Simulation summary

compound & symmetry & case & theory & result & lab value \\
\hline
HgScIO$_6$ & P312 & - & r2SCAN+rVV10 & volume 13.1 Å³/atom & - \\
δ-Pd$_2$Al$_3$ & P$\bar{3}$m1 & - & DFT-r2SCAN & net magnetic moment 0.00 μB/atom & - \\
PbBiCu$_3$O$_4$ & P2/c & - & DFT-HSE06 & theoretical band gap 1.67 eV & - \\
Ni$_3$CuZn$_4$ & Pmm2 & (021) surface plane, treated as non-magnetic & DFT-r2SCAN & surface energy 1.68 J/m2 & - \\
SrZn$_2$ & Imma & - & DFT-r2SCAN & density 5.18 g/cm³; energy above competing phases -11 meV/atom; cohesive energy 1.83 eV/atom; states at Fermi level 0.52 per eV per atom & - \\
gahnite (zinc aluminate) & - & - & HSEsol & net magnetic moment 0.00 μB/atom & - \\
Ni$_2$Cu$_4$Sn$_5$ & C2/c & - & DFT-r2SCAN & net magnetic moment 0.00 μB/atom & - \\
Sr$_5$Pt$_2$Zn$_5$ & C2/m & (20$\bar{3}$) surface plane & DFT-r2SCAN & surface energy 0.59 J/m2 & - \\
BaCu$_2$O$_4$ & P4/mbm & - & r2SCAN+U & formation energy -1.36 eV/atom & - \\
KSc$_2$OTe$_2$ & P4/mmm & - & DFT-PBEsol & volume 24.8 Å³/atom & - \\
KBaPdTaO$_6$ & P6$_3$mc & $\mathrm{V_{O}}^{×}$, O-rich limit & r2SCAN+rVV10 & formation energy 2.18 eV & - \\
ZnTi6N4 & Cmcm & - & DFT-r2SCAN & net magnetic moment 0.00 μB/atom & - \\
ZnAl & P-6m2 & face: (0 0 1) & r2SCAN, with faces that a learned potential relaxed and DFT didn't & formation energy of a 5 nm particle, from slabs that a learned potential relaxed and DFT didn't 0.195 eV per atom & - \\
Ta6SnC5 & P-3m1 & - & DFT-r2SCAN & theoretical band gap 0.00 eV & - \\
NaTaTeO$_6$ & P312 & - & DFT-HSE06 & volume 13.8 Å³/atom & - \\
I₁₂NaRuSc₆ & P1 & - & r2SCAN+rVV10 & volume 33.4 Å³/atom & - \\
Nd$_3$AsSe$_3$ & P2$_1$3 & - & r2SCAN+rVV10 & bulk modulus 76 GPa & - \\
KNa2LaPd6B2 & P6/mmm & - & DFT-r2SCAN & volume 18.6 Å³/atom & - \\
Ca$_4$La$_6$IrPd$_{39}$Al$_{10}$ & Pmm2 & - & DFT-r2SCAN & bulk modulus 125 GPa & - \\
Zr$_3$Co$_{39}$Ga$_{38}$ & P4/m & - & DFT-r2SCAN & shear modulus 78 GPa; Young's modulus 203 GPa & - \\
Zr$_2$MnAl$_3$ & P6$_3$/mmc & - & DFT-r2SCAN & largest atomic moment 3.49 μB; magnetisation 0.00 T; size of the spin polarisation at Fermi level 0.00 %; lead of parallel spins over the best other order -90.7 meV per magnetic atom & - \\
GeMo$_2$Te$_4$Cl$_2$ & P$\bar{3}$m1 & - & rev-vdW-DF2 & density 6.08 g/cm³; energy above competing phases 44 meV/atom & - \\
CaMo3Se4 & P-1 & - & DFT-HSE06 & theoretical band gap 1.70 eV & - \\
Mn$_3$In$_3$HfSbO$_{12}$ & R3 & - & r2SCAN+U & density 6.53 g/cm³ & - \\
Ca$_3$N$_2$ (calcium nitride) & C2/m & - & DFT-HSE06 & theoretical band gap 2.43 eV & Ca3N2 (α, anti-bixbyite, Ia-3): band gap = 1.55 eV \\
GeSi & P$\bar{3}$m1 & - & DFT-r2SCAN & volume 21.4 Å³/atom & - \\
Er$_2$MnN$_3$ & Immm & - & DFT-r2SCAN & formation energy -1.53 eV/atom & - \\
Cu$_{27}$Se$_{16}$ & P2 & - & DFT-r2SCAN & shear modulus 22 GPa; Young's modulus 60 GPa & - \\
In$_2$SiO$_5$ & P$\bar{1}$ & - & r2SCAN+rVV10 & density 5.78 g/cm³; energy above competing phases 28 meV/atom; cohesive energy 5.37 eV/atom & - \\
Cs6TaO4 & C2221 & (100) surface & r2SCAN+rVV10 & work function 1.91 eV & - \\
ZnAlAsTe & Pmn2$_1$ & - & DFT-r2SCAN & net magnetic moment 0.00 μB/atom & - \\
TlScTeO6 & P321 & - & DFT-r2SCAN & density 6.89 g/cm³; energy above competing phases -11 meV/atom; cohesive energy 4.66 eV/atom & - \\